Computed values

P-substituted ZnO (P63mc, Zn-site dopant fraction 2.78%, dopant concentration 1.2×10²¹ cm⁻³), neutral dopant superlattice, lattice fixed at the undoped r2SCAN value, Cs site, without SOC
functional: r²SCAN
remark: the same calculation in HSE06 missed its lab check; another form is close in energy, and other methods may prefer it
calculated ΔEg (undoped host, same electron density, jellium background): -0.025 eV
optical bandgap increase of the undoped host with as many excess electrons in a homogeneous neutralizing background: 1.335 eV
optical effective mass m*_opt of the dopant-free host with as many extra electrons and a uniform neutralizing background: 0.469 m_0
bare free-carrier plasmon energy of the impurity-free host with the same number of added electrons in jellium: 1.86 eV

cubic BN, vanadium dopant on a B site, charge +1, spin 1/2, about D2d symmetry, nucleus: B with 4 N at 1.56 to 1.57 Å, 3.62 Å from the atom with the most spin, mean of 4 alike
functional: HSE
remark: in a test radical the isotropic part was over 25% off the all-electron value
principal ¹¹B hyperfine coupling constant of smallest magnitude: -0.40 MHz
¹¹B principal hyperfine component A2 (intermediate in magnitude): -0.43 MHz
¹¹B principal hyperfine component Azz (largest in magnitude): 1.39 MHz
core-polarization correction to the ¹¹B Fermi-contact hyperfine coupling: 0.00 MHz

monoclinic HfO2 (P21/c), Cr on Hf's site, charge -1, 3 unpaired electrons, no free-carrier scattering, 1e20 defects/cm³
functional: PBEsol (partly with r²SCAN force constants) + T-matrix and Boltzmann transport
remark: the same calculation in r2SCAN missed its lab check on dopants that give free carriers; leaves out scattering by the defect's spin or reorientation; the host's anharmonic force constants fit less well than usual
⟨τph-def⁻¹⟩ at 1.5 THz (mass difference only): 0.56 ns⁻¹
⟨τph-def⁻¹⟩ at 2 THz (mass difference only): 1.8 ns⁻¹
⟨τph-def⁻¹⟩ at 3 THz (mass difference only): 10 ns⁻¹
⟨τph-def⁻¹⟩ at 4 THz (mass difference only): 35 ns⁻¹
⟨τph-def⁻¹⟩ at 6 THz (mass difference only): 49 ns⁻¹
⟨τph-def⁻¹⟩ at 8 THz (mass difference only): 33 ns⁻¹

bare alpha-Al2O3 (0001), C atom (bonded to O and Co; C-O 1.17 Å, C-Co 1.74 Å; one of 2 alike) of intact adsorbed dicobalt hexacarbonyl tert-butylacetylene, surface coverage 0.73 nm⁻²
functional: r²SCAN on r²SCAN+rVV10 geometries
remark: a bond of the surface opens; less sure, as electrons probably drifted into a level that the hole pulls down
net Bader charge of the core-ionized carbon atom, core-hole charge included: 0.32 e
Bader electrons gained by the adsorbate upon core-hole creation (overestimates the charge transfer): 0.27

O interstitial near the interfaces of a ZrO2/SiO2/Si(001) gate stack, 0.9 Å into the amorphous SiO2 from interface 1, the upper (001) face of Si against SiO2, bonded to 2 Si at charge +1, bonded to 2 Si at charge -2, Fermi level at the VBM of Si, against O2 molecules
functional: r²SCAN
remark: one site in one model; its rebonding leaves an atom further out short of a bond; the defect moves or rebonds away from this site; not converged with the cell's size; not checked against measurements
formation energy, charge state 0: -1.65 eV
formation energy, charge state -1: -1.06 eV

Al2SiO5 (amorphous), reaction Si-O + H2 → Si-H + H-O of one molecule with one Si-O bond, at one 1.57 Å bond chosen for a low-energy saddle point, where the Si under attack has 4 O neighbours and the leaving O has 1 Si and 1 Al, its other bond lying at 147° to this one
functional: PBE0-D3(BJ) on r²SCAN+rVV10 geometries
remark: barely checked against measurements; a learned potential made the glass; other bonds change too; probably about 0.2 eV too low, to judge by coupled cluster on molecules; the search is unsure in glasses with a metal; the highest of 2 saddles; the attacked bond doesn't fully break
energy of the transition state with respect to the separated reactants (free molecule and glass): 1.42 eV
energy barrier relative to the most stable pre-reaction complex at the bond: 1.37 eV

non-crystalline In–Ga–Zn oxide with [In]:[Ga]:[Zn] = 1:2:1, H atom (of a hydroxyl; nearest O at 0.983 and 1.79 Å; its O has Zn at 2.06 Å (which has 4 O), In at 2.20 Å (6 O), In at 2.32 Å (6 O)) at interstitial H (charge +1; as a hydroxyl; nearest metals Zn at 2.4 Å, Ga at 2.4 Å, In at 2.6 Å, In at 2.6 Å and In at 2.7 Å)
functional: HSE06 on r²SCAN geometries
remark: such values missed their lab check, which had only other elements; a learned potential made the glass
²H QCC (C_Q): 0.237 MHz
electric-field-gradient (EFG) asymmetry η: 0.02

bare AlN(10-10), ordered monolayer of the amine C10H6F17N (R-NH2 → RNH2*, R = 1H,1H,2H,2H-perfluorodecyl)
functional: r²SCAN+rVV10 on rev-vdW-DF2 geometries
remark: this kind of calculation missed its lab check; at one density or more, protons moved, so the layer isn't quite the equation's product
coverage Γ of lowest E per molecule (tested at 2.16, 2.59 and 3.24): 2.16 molecules/nm²

non-crystalline In–Ga–Zn oxide with [In]:[Ga]:[Zn] = 4:2:3, Zn atom (with a share of the trapped electrons; neighbours O at 1.94 and 2.05 Å; H at 1.69 Å; nearest metal Ga at 2.46 Å; 1.45 Å from the defect) at an O vacancy with one H 2.2 Å away (charge -1; as H on metal; the missing O was bonded to 1 In, 1 Ga and 2 Zn; the metals nearest to the vacant site are Zn at 1.4 Å, Ga at 1.5 Å, Zn at 2.0 Å, In at 2.4 Å and Zn at 3.4 Å)
functional: HSE06 ΔSCF on r²SCAN geometries
remark: not checked against measurements; a learned potential made the glass; it may ionize in a larger cell; metals trap two of the electrons, and in HSE06 such forms are almost never as stable as charge +1; without the cell's charged background, about 0.2 eV higher per unit of positive charge
zinc 2p core-level binding energy minus its mean value in the film without defects: 0.10 eV

ZrC (Fm-3m, cubic), Os_Zr, element-rich limits at μi = μi(pure element) or where a vacancy formation energy reaches zero, other compounds neglected
functional: PBEsol on r²SCAN geometries
remark: not checked against measurements
solution energy of Os under Zr-rich conditions, relative to bulk Os: 3.30 eV
solution energy of Os under C-rich conditions, relative to bulk Os: 2.34 eV

gas-phase AlH(CH3)2···BBr3 adduct formed prior to ligand exchange to AlH(CH3)Br and BBr2CH3, singlet spin state
functional: ωB97X-D3(BJ)
length of the Al–C bond that is cleaved in the reaction: 1.93 Å
MBO(Al–C) for the bond broken during the reaction: 1.18
length of the B–Br bond that is cleaved in the reaction: 2.14 Å
MBO(B–Br) for the bond broken during the reaction: 0.72
r(Al–Br) for the bond made in the reaction: 2.40 Å
aluminum-bromine bond order from Mayer analysis for the bond that the reaction forms: 0.68

an extra K atom in amorphous Y2O3, charge +1, Fermi level at mid-gap, mean over cells' lowest sites
functional: DD-PBE0 on r²SCAN geometries
remark: not checked against measurements; a learned potential made the glass; the glass settled further in some cells
solution energy relative to an isolated K atom: -1.07 eV